Calculated properties

According to r²SCAN-D4//ωB97X-D3(BJ), the gas-phase silylation reaction RuF5 + SiH2Cl2 → Ru(SiHCl2)F4 + HF (remark: not checked against measurements; a species has a lower, rearranged form) has a reaction enthalpy at 298 K of -128.8 kJ/mol. At the ωB97M-V//ωB97X-D3(BJ) level, Zr(CH<sub>3</sub>)Cl<sub>3</sub> + Al(CH<sub>3</sub>)<sub>3</sub> → Zr(CH<sub>3</sub>)<sub>2</sub>Cl<sub>2</sub> + Al(CH<sub>3</sub>)<sub>2</sub>Cl (gas-phase ligand exchange) (remark: not checked against measurements) shows a reaction enthalpy at 298 K of 24.1 kJ/mol, a Gibbs energy of reaction at 100 °C and 1 bar of 17.3 kJ/mol, a Gibbs energy of reaction at 200 °C and 1 bar of 15.5 kJ/mol, a Gibbs energy of reaction at 300 °C and 1 bar of 13.7 kJ/mol and a Gibbs energy of reaction at 400 °C and 1 bar of 11.8 kJ/mol. At the CCSD(T)//ωB97X-D3(BJ) level, IrH<sub>2</sub>F<sub>4</sub> + SiH<sub>4</sub> → IrH<sub>3</sub>F<sub>3</sub> + SiH<sub>3</sub>F (gas-phase ligand exchange) (remark: not checked against measurements; a species has a lower, rearranged form; strong spin-orbit coupling is left out; a species is a high-lying quartet, not what would really form) shows a reaction enthalpy at 298 K of -55.4 kJ/mol. According to PW6B95-D3(BJ)//ωB97X-D3(BJ), the gas-phase protolysis W(NH2)2Br3 + NH3 → W(NH2)3Br2 + HBr (remark: the same calculation in ωB97M-V missed its lab check on transition metals' reaction enthalpies; strong spin-orbit coupling is left out) has a reaction enthalpy at 298 K of 35.4 kJ/mol. At the PBE0-D3(BJ)//ωB97X-D3(BJ) level, the gas-phase protolysis RhCl3 + (CH3)2NNH2 → Rh(CH3N(CH3)NH)Cl2 + HCl (remark: the same calculation in ωB97M-V missed its lab check on transition metals' reaction enthalpies; a ground state's spin is unsure) shows a reaction enthalpy at 298 K of -108.7 kJ/mol. At the PBE0-D3(BJ)//ωB97X-D3(BJ) level, the gas-phase abstraction TaI5 + GeH3 → TaI4 + GeH3I (remark: the same calculation in ωB97M-V missed its lab check on transition metals' reaction enthalpies; strong spin-orbit coupling is left out) shows a reaction enthalpy at 298 K of -102.7 kJ/mol. According to PW6B95-D3(BJ)//ωB97X-D3(BJ), the gas-phase oxidative addition WCp2 + GeH4 → WH(GeH3)Cp2 (remark: the same calculation in ωB97M-V missed its lab check on transition metals' reaction enthalpies; strong spin-orbit coupling is left out) has a reaction enthalpy at 298 K of -205.0 kJ/mol. According to PW6B95-D3(BJ)//ωB97X-D3(BJ), the gas-phase ligand exchange WH(O)2Cl + BH3 → WH2(O)2 + BH2Cl (remark: not checked against measurements) has a reaction enthalpy at 298 K of 53.0 kJ/mol. At the PBE0-D3(BJ)//ωB97X-D3(BJ) level, the gas-phase reaction Ru(C2H5)Cp(CO)2 + Si(NH2)4 → Ru(C2H5)(NH2)(CO)2 + Si(NH2)3(cyclo[CHCHCHCHCH]) (second reactant: a molecular model of an amino group; surface modeled: silicon nitride) (remark: not checked against measurements) shows a reaction enthalpy at 298 K of 240.4 kJ/mol. At the r²SCAN-D4//ωB97X-D3(BJ) level, PtF<sub>6</sub> + TiCl<sub>4</sub> → PtClF<sub>5</sub> + TiCl<sub>3</sub>F (gas-phase ligand exchange) (remark: not checked against measurements; strong spin-orbit coupling is left out) shows a reaction enthalpy at 298 K of -96.7 kJ/mol. According to r²SCAN-D4//ωB97X-D3(BJ), the gas-phase ligand exchange Pt(CH3)2(cod) + SiCl4 → Pt(CH3)(cod)Cl + SiCl3CH3 (cod: 1,5-cyclooctadiene) (remark: not checked against measurements) has a reaction enthalpy at 298 K of -53.5 kJ/mol. At the CCSD(T)//ωB97X-D3(BJ) level, the gas-phase addition pathway from OsO<sub>4</sub> + HI to OsO<sub>3</sub>(OH)I (remark: not checked against measurements) shows a reaction enthalpy at 298 K of 33.2 kJ/mol. According to PBE0-D3(BJ)//ωB97X-D3(BJ), the silylation channel of the gas-phase NbI<sub>5</sub> + SiHCl<sub>3</sub> reaction leading to Nb(SiCl<sub>3</sub>)I<sub>4</sub> + HI (remark: not checked against measurements) has a reaction enthalpy at 298 K of 78.6 kJ/mol. At the PBE0-D3(BJ)//ωB97X-D3(BJ) level, the protolytic elimination of HF from PtH<sub>3</sub>F<sub>3</sub> + H<sub>2</sub> to form PtH<sub>4</sub>F<sub>2</sub> in the gas phase (remark: the same calculation in ωB97M-V missed its lab check on transition metals' reaction enthalpies; a species has a lower, rearranged form; strong spin-orbit coupling is left out; a species is a high-lying triplet, not what would really form) shows a reaction enthalpy at 298 K of -112.3 kJ/mol. At the r²SCAN-D4//ωB97X-D3(BJ) level, InCl<sub>3</sub> + GeH<sub>4</sub> → InHCl<sub>2</sub> + GeH<sub>3</sub>Cl (gas-phase ligand exchange) (remark: not checked against measurements) shows a reaction enthalpy at 298 K of 23.2 kJ/mol. According to r²SCAN-D4//ωB97X-D3(BJ), the silylation channel of the gas-phase YCl<sub>3</sub> + SiHCl<sub>3</sub> reaction leading to Y(SiCl<sub>3</sub>)Cl<sub>2</sub> + HCl (remark: not checked against measurements; a species has a lower isomer; an atom bridges the metal and another atom in the product) has a reaction enthalpy at 298 K of 151.5 kJ/mol.